Computed values

| Formula | Space group | System | Functional | Remark | Result |
|---|---|---|---|---|---|
| isolated Cu atom adsorbed at the B-type ledge of Rh(111) (triangular microfacet geometry) | - | - | transition-state theory on r2SCAN+rVV10 with PBEsol's prefactor | this method missed its lab check on barriers; the slab's magnetism may be an artefact; the prefactor is assumed, and may be tenfold off | step-edge exchange rate per path for adatom descent at 25 °C 210 s⁻¹; step-edge exchange rate per path for adatom descent at 100 °C 21000 s⁻¹; step-edge exchange rate per path for adatom descent at 250 °C 4.1e+06 s⁻¹; step-edge exchange rate per path for adatom descent at 400 °C 7.6e+07 s⁻¹ |
| amorphous MoO$_{3}$ surface bearing 4.1 OH groups per square nanometer, a model of the native oxide on Mo metal | - | reaction O-H* + MoOF4 → O-MoF4(OH)*, 1.46 nm² supercell, gas pressure 10 Pa | transition-state theory on r2SCAN+rVV10 | this method missed its lab check on sticking probabilities; an upper limit; from a constrained structure, not a true saddle; one patch of a glass that a learned potential made; with estimated vibrations | log10 of the forward prefactor in s⁻¹ at 250 °C, with the adsorbed state as the initial state 13.0; log10[k(250 °C)/s⁻¹] for the adsorbed precursor state reacting 3.4 |
| bare W(110) | - | dichlorodimethylsilane adsorbed, 1.13 nm² cell, gas at 10 Pa | transition-state theory on rev-vdW-DF2//r2SCAN+rVV10 | this method missed its lab check on desorption | log10 of the equilibrium fractional coverage of the molecular (non-dissociated) precursor state at 250 °C, ignoring its reactions -6.4 |
| amorphous InGaZnO4 of low density (4.75 g/cm³) | - | O atom (bonded to 3 Ga; 3.49 Å from the defect) at interstitial H (charge +1; as a hydroxyl; nearest metals Ga at 2.5 Å, In at 2.8 Å, In at 2.9 Å, In at 3.0 Å and In at 3.0 Å) | LAK on r2SCAN geometries | such values missed their lab check; a learned potential made the glass; includes a lasting rearrangement of the glass | ¹⁷O QCC (C_Q) 4.16 MHz |
| bare Cu(111) | - | surface Cu atom (bonded to 9 Cu, and to Cl and Mo of the adsorbate; 0.1 Å above the adsorbate-free surface's top heavy atom; one of 2 alike) beside the adsorbed product of the step MoCl5 → MoCl4* + Cl*, coverage 1.14 per nm² | PBEsol ΔSCF on r2SCAN+rVV10 geometries | its lab check passed, but had no case like this; the product may have lower forms | binding energy E$_{b}$ of the copper 2p3/2 level with respect to the Fermi energy after calibration to one experimental line 932.68 eV; copper 2p3/2 core-electron binding energy shift (ΔCEBE) from the same level in the substrate -0.13 eV |
| clean Ru(0001) | - | reaction CoCp(CO)2 → Co(C5H5)(CO)* + CO* (CoCp(CO)2 = dicarbonyl(cyclopentadienyl)cobalt) at a full inhibitor layer of (dimethylamino)trimethylsilane (bound by SiMe3(NMe2) → SiC5H14N* + ½ H2; 1.9 per nm²), 1.57 nm² of surface per supercell | r2SCAN+rVV10 | not checked against measurements; from a constrained structure, not a true saddle; the inhibitors move aside, over an unknown barrier; the top may be a constrained point on the way into the layer | transition-state energy relative to the separated reactants 0.33 eV |
| pair of neutral Ar and Co atoms in vacuum | - | lowest state found, V(r)/(Z_1Z_2e²/4πε_0r) | scalar-relativistic r2SCAN | not checked against measurements | Coulomb screening function at an internuclear distance of 0.5 Å 0.0668; Coulomb screening function at an internuclear distance of 0.6 Å 0.0448; Coulomb screening function at an internuclear distance of 0.7 Å 0.0285 |
| Ge(111) with one Cl bonded to every outermost Ge atom | - | etch step (*Ge)3GeCl + Cl(g) → (*Ge)2GeCl2 + *Ge• (Cl• breaking the Ge-Ge back bond), periodic surface cell, 1.25 nm² in area | HSE06-D3(BJ)//r2SCAN+rVV10 | not checked against measurements; without the halogen atom's spin-orbit coupling | adsorption energy before reaction (negative if bound) -0.21 eV |
| gaseous In(vinyl)⁺ | - | doublet, cation of: vinylindium | ωB97X-D3(BJ) | - | In partial atomic charge (Hirshfeld) 0.82 e; Hirshfeld charge of the vinyl ligand 0.18 e; net Hirshfeld spin population at the In site 0.45; vinyl Hirshfeld spin population 0.56 |
| O impurity at the bcc Mo Σ5 (210)[001] symmetric tilt GB | - | 1.13 at/nm² of solute | r2SCAN | this method missed its lab check | minimum segregation energy over all sites, relative to the most stable bulk Mo site (negative if bound) -2.64 eV |
| a-In–Ga–Zn–O with cation ratio In:Ga:Zn = 2:2:1 | - | Ga atom (bonded to 4 O; 3.71 Å from the defect) (the higher in coupling of 2 such) at interstitial H (charge -1; as H on metal; nearest metals In at 1.9 Å, In at 1.9 Å, Zn at 3.0 Å, Ga at 3.3 Å and In at 3.4 Å) | r2SCAN | such values missed their lab check; a learned potential made the glass; usually not the lowest form at this charge | ⁷¹Ga quadrupole coupling C_Q (eQV_zz/h) -10.6 MHz; electric field gradient asymmetry parameter 0.89 |
| bilayer of α-In2Se3 (fourfold side down) in AbBcA CbBaC stacking | - | stacking listed bottom to top, anions in uppercase | HSE06-D3(BJ) on r2SCAN+rVV10 geometries | not checked against measurements; a layer's own planes slip at some shifts, so it may keep its form only by symmetry | electrostatic potential offset between vacuum plateaus (top minus bottom) -2779.4 mV |
| a-SiO$_{2}$ with a surface OH coverage of 4.1 per nm² | - | MoO2Cl2 adsorbed on a full inhibitor layer of butyltrihydroxysilane (bound by Si(nBu)(OH)3 + H* → SiC4H11O2* + H2O; 2.8 per nm²), less one molecule per cell,, 1.45 nm² of surface per supercell | transition-state theory on HSE06-D3(BJ)//r2SCAN+rVV10 | not checked against measurements; one patch of a glass that a learned potential made; the slab has a lower form; with estimated vibrations | Arrhenius activation energy E$_{a}$,des for desorption of the intact molecule, T = 400 °C 1.05 eV; log10 of the rate constant for non-dissociative desorption in s⁻¹ at 250 °C 8.3; log10 of the rate constant for non-dissociative desorption in s⁻¹ at 400 °C 10.6; log10 of the rate constant for non-dissociative desorption in s⁻¹ at 550 °C 12.0 |
| cleavage of the MoF–NH$_{2}$ bond in gas-phase MoF(NH$_{2}$) | - | - | ωB97M-V//ωB97X-D3(BJ) | not checked against measurements | energy required to break the bond at T = 0 K 3.48 eV |
| tantalum | Im$\bar{3}$m, cubic | hop of a single Ti impurity into an adjacent Ta vacancy, d = 2.86 Å, Δ(x, y, z) = (0.5, 0.5, 0.5) in fractional coordinates | PBEsol | not checked against measurements | energy barrier E$_{b}$ 0.53 eV |
| Ni3Si | Pm-3m | N trapped at a vacancy of Si | PBEsol on rescaled r2SCAN geometries | not checked against measurements | base-10 logarithm of the number of vacancies per host atom needed to bind half of the nitrogen atoms at 100 °C -15.6; base-10 logarithm of the number of vacancies per host atom needed to bind half of the nitrogen atoms at 400 °C -9.4; base-10 logarithm of the number of vacancies per host atom needed to bind half of the nitrogen atoms at 800 °C -6.5 |
| the aqueous equilibrium [Fe(H2O)6]³⁺ + C6H5O⁻ ⇌ [Fe(C6H5O)(H2O)5]²⁺ + H2O | - | ligand, in any protonation state: phenolate | r2SCAN-D4/SMD//B3LYP-D4 with 12 explicit outer waters | the same calculation in ωB97M-V/SMD missed its lab check; the method's mean absolute error on like measurements is 1.9 log units; a ligand is largely a radical, so the oxidation state is only formal | base-10 logarithm of the binding constant K at 25 °C 6.6 |
| TiN(111) fully covered by NH groups sitting where the next N atoms would be | - | reaction N-H* + MoO2Cl2 → N-MoOCl2(OH)*, 0.93 nm² of surface per supercell | RPBE//r2SCAN+rVV10 | r2SCAN+rVV10 missed its lab check on barriers | transition-state energy relative to the separated reactants 0.63 eV |
| an adlayer of atomic Al on Al/Ir-terminated IrAl(110) | - | 1.02 nm² cell | optB88-vdW//rev-vdW-DF2 | not checked against measurements; lies above a mixture of thinner and denser layers in rev-vdW-DF2 | average formation energy per adsorbate at a coverage of 5.9 nm⁻², relative to bulk Al -0.62 eV; average formation energy per adsorbate at a coverage of 7.8 nm⁻², relative to bulk Al -0.54 eV |
| gas-phase dissociative ionization e⁻ + Ru(chd) → Ru + chd⁺ + 2 e⁻ | - | chd: 1,3-cyclohexadiene | PBE0-D3(BJ)//ωB97X-D3(BJ) | not checked against measurements; an atom's spin-orbit lowering may be too small | thermodynamic energy threshold E$_{thr}$ at 0 K 10.04 eV |
| gaseous PbBr | - | name: lead monobromide | binary-encounter-Bethe (BEB) theory on Hartree-Fock orbitals with an ωB97M-V threshold | not checked against measurements; too low, as an outer core shell is left out | total electron-impact ionization cross section at the peak 9.07 Å²; electron energy E$_{max}$ at peak ionization cross section 50 eV |
| amorphous In-Ga-Zn oxide (In:Ga:Zn = 4:2:3) | - | O atom (bonded to 1 In and 3 Zn; 3.07 Å from the defect) at an O vacancy holding one H (charge -1; as H on metal; the missing O was bonded to 3 In and 1 Zn; nearest metals In at 2.2 Å, In at 2.2 Å, Zn at 2.3 Å, In at 2.3 Å and Ga at 3.2 Å) | LAK on r2SCAN geometries | such values missed their lab check; a learned potential made the glass; it may ionize in a larger cell; metals trap two of the electrons, and in HSE06 such forms are almost never as stable as charge +1; the sign means little, as η is near 1 | ¹⁷O QCC (C_Q) 2.86 MHz |
| C$_{2}$H$_{4}$ on Si-terminated tetragonal MoSi$_{2}$(112) | - | - | rev-vdW-DF2 | this method missed its lab check on binding energies | harmonic ΔG$_{ads}$ at 200 °C, 10 Pa -0.04 eV; harmonic ΔG$_{ads}$ at 300 °C, 10 Pa 0.22 eV; harmonic ΔG$_{ads}$ at 400 °C, 10 Pa 0.47 eV |
| bare Ir(111) following fluorine adsorption, 5.2 × 10¹⁴ cm⁻² F added | - | periodic surface cell, 0.76 nm² in area | r2SCAN+rVV10 | from a provisional projection | initial-state average ICOHP of the back bonds to Ir left unbroken, for surface Ir that gains 1 added F neighbours -1.53 eV; bond-averaged ICOHP for intact back bonds from surface Ir with 1 added F to neighboring Ir, after modification -1.44 eV |
| Mn substituting for Si at the (011) twin boundary in C54 TiSi2 | - | 3.53 solute atoms per nm², with a the shortest axis and c the longest | r2SCAN | the functionals differ on the solute's moment | moment on the Mn solute atom 2.94 Bohr magnetons |
| gaseous BCl2(OtBu) | - | name: (tert-butoxy)dichloroborane | r2SCAN-D4//ωB97X-D3(BJ) | not checked against measurements | vertical ionization energy 10.07 eV; IE_ad 9.71 eV |
| rutile (001) TiO$_{2}$/GeO$_{2}$ SL | - | sublayers of 2 and 1 cation planes, stress-free P21/c structure, axes as in undistorted rutile, ordered a ≤ b | r2SCAN+rVV10 | this method missed its lab check; undoped rutile TiO2 comes out much too soft | frequency of the soft mode polarized along a 129 1/cm; soft-mode frequency along the b axis 131 1/cm; soft-mode frequency ω$_{s}$ in the c direction 267 1/cm; ratio of the soft-mode dielectric strength to the ionic permittivity along a 0.21; fractional soft-mode contribution to ε$_{ion}$ along b 0.20; relative weight of the soft mode in the phonon part of the permittivity (E ∥ c) 0.84 |
| one Cl atom filling a single Al vacancy in the top atomic layer of the Al-terminated (100) facet of RuAl | - | - | r2SCAN+rVV10 on rescaled rev-vdW-DF2 geometries | the same calculation in rev-vdW-DF2 missed its lab check on pure metals; metastable, as the impurity lies over 1 eV lower away from the site | reaction energy for substituting Cl for Al, consuming HCl(g) and yielding ½ H$_{2}$(g) and Al(s) 2.41 eV; energy of segregation from the corresponding site 5.8 Å deep to this site (negative if favorable) -2.85 eV |
| 4H-SiC | P63mc | F on C's site next to a vacancy of Si, on the hexagonal site of Si and the quasi-cubic site of C, net spin 2 μB at charge +1 and 1 μB at charge 0, in a metastable form at charge 0 | HSE06 | - | ΔQ (+1/0) 0.84 amu^½ Å; max. atomic displacement, +1/0 0.06 angstrom |
| CH$_{3}$NC(CH$_{3}$)NCH$_{2}$ on Ni/Si-terminated NiSi(111) | - | - | RPBE//rev-vdW-DF2 | the same calculation in rev-vdW-DF2 missed its lab check | E$_{ad}$ (negative = bound) -1.87 eV; formation energy (gas-phase references: CH$_{4}$, NH$_{3}$, H$_{2}$) 4.92 eV |
| gaseous MoCl(CO) | - | name: carbonylchloromolybdenum | ωB97X-D3(BJ) | - | ZPVE 0.231 eV; smallest harmonic wavenumber 63 1/cm; highest harmonic vibrational frequency 2138 1/cm |
| zincblende GeSi | F$\bar{4}$3m, cubic | Re dopant on a Ge site, ordered host, 1×10²⁰ defects per cm³ in charge state -1, excluding free-carrier scattering | PBEsol (partly with r2SCAN force constants) + T-matrix and Boltzmann transport | the same calculation in r2SCAN missed its lab check on dopants that give free carriers; the real, disordered material conducts heat much less well | average inverse relaxation time for phonon-defect scattering at 0.5 THz 0.043 ns⁻¹; average inverse relaxation time for phonon-defect scattering at 1 THz 0.83 ns⁻¹; average inverse relaxation time for phonon-defect scattering at 1.5 THz 7.6 ns⁻¹; average inverse relaxation time for phonon-defect scattering at 2 THz 110 ns⁻¹; average inverse relaxation time for phonon-defect scattering at 3 THz 64 ns⁻¹; average inverse relaxation time for phonon-defect scattering at 4 THz 48 ns⁻¹ |